ZnHfO3 (space group Amm2) by TASK => calculated minimum vertical band gap 4.839 eV
ordered Nb0.5Ta0.5Mo2 (space group Cmm2) by TPSS => electronic DOS in a window of about ±0.2 eV centered on the Fermi energy 0.545 states/eV per atom
Sc6As2PSe3 (space group C2/m) by PBEsol => electronic DOS in a window of about ±0.4 eV centered on the Fermi energy 0.394 states/eV per atom, polycrystalline shear modulus in the Voigt-Reuss-Hill approximation 60.04 GPa, Hill-averaged Young's modulus 148.9 GPa, max. Γ phonon freq. (computed cell) 317.1 cm⁻¹, ΔE_mix vs. P4/mmm Sc2AsSe and P4/mmm Sc2PSe -1.386 meV per atom, polycrystalline Poisson's ratio ν (Hill average) 0.240
RbKCaSnO4 (space group P2/m) by HISS => calculated band gap 4.71 eV
MgHgZn3S5 (space group R3m), on the lattice of CdHgZn3S5 by r2SCAN => wavenumber of the lowest-lying optical phonon at the Brillouin zone centre (negative if imaginary) 27.87 cm⁻¹, mean electronic dielectric constant ε∞ 5.587, directionally averaged long-wavelength refractive index 2.364
ordered Ge0.75Si0.25 (space group P3m1) by evGW0@r2SCAN (remark: doubtful) => calculated band gap 0.83 eV
ZrTiAg (space group P4/nmm) by MACE-MPA-0 (machine-learned potential) => compression modulus 97 GPa
SrZn2In (space group F-43m) by vdW-DF3-opt2 => wavenumber of the lowest-lying optical phonon at the Brillouin zone centre (negative if imaginary) 71.85 cm⁻¹
BaPtSn3 (space group I4mm) by r2SCAN => atomic volume 27.1 Å3/atom
CsKLi2O2 (space group Cm), on the lattice of CsKIn2O2 by MACE-MPA-0 (machine-learned potential) (remark: without LO-TO splitting) => highest-frequency Γ mode without LO–TO splitting 496 cm⁻¹
Mn3BiI3 (space group Pm), on the lattice of Zn3BiI3 by PBEsol+DMFT => maximum long-time d-shell magnetic moment in the paramagnetic phase 4.849 Bohr magnetons, highest instantaneous on-site magnetic moment of the d electrons 4.865 Bohr magnetons
scandium dioxide (space group P-1), +3% uniaxial strain along [001], other dimensions held by HSE06 => calculated band gap 0.00 eV